Calculated properties

rev-vdW-DF2 gives SiHCl3* dissociation to SiHCl2* + Cl* on the Ni/Si termination of NiSi(111), EtCp-precovered at 1.9 nm⁻² (1.54 nm² surface supercell) (remark: the layer rearranges into a higher form than its reference, and a lower one may exist) a Si-Cl distance in the transition state (breaking bond) of 2.17 Å, a magnitude of the transition state's imaginary frequency (rigid slab) of 163 cm-1, a net Bader charge on the adsorbate in the transition state of -0.28 e and a zero-point correction to the forward barrier of -0.04 eV.
rev-vdW-DF2 gives SiH2Cl* dissociation into SiH2* + Cl* on ScSi(010) (Sc/Si termination, c < a < b setting) a Si-Cl distance in the transition state (breaking bond) of 2.53 Å, a magnitude of the transition state's imaginary frequency (rigid slab) of 12 cm-1, a net Bader charge on the adsorbate in the transition state of -1.09 e and a zero-point correction to the forward barrier of -0.01 eV.
rev-vdW-DF2 gives the reaction SiH3Cl* → SiH3* + Cl* on Co/Si-terminated CoSi(100) precovered with 1.9 (Cp) per nm² (1.56 nm² cell) (remark: the barrier may be too high, as the path starts above the reactants' lowest state) a Si-Cl distance in the transition state (breaking bond) of 2.88 Å, a magnitude of the transition state's imaginary frequency (rigid slab) of 26 cm-1, a net Bader charge on the adsorbate in the transition state of -0.48 e and a zero-point correction to the forward barrier of -0.01 eV.